DFT results

We ran hybrid DFT (HSE06) on As on N's site next to Mn on Ga's site in wurtzite GaN in P63mc (charge +2, spin 1, about C3v symmetry, nucleus: Ga with 4 N at 1.94 to 1.98 Å, 4.75 Å from the atom with the most spin) and found that its quadrupole coupling eQVzz/h of ⁶⁹Ga is 13.6 MHz, its field-gradient asymmetry η is 0.00, its net spin on the atom (in its Voronoi cell) is 0.001 electrons and its net p spin on the atom (in its PAW sphere) is 0.001 electrons.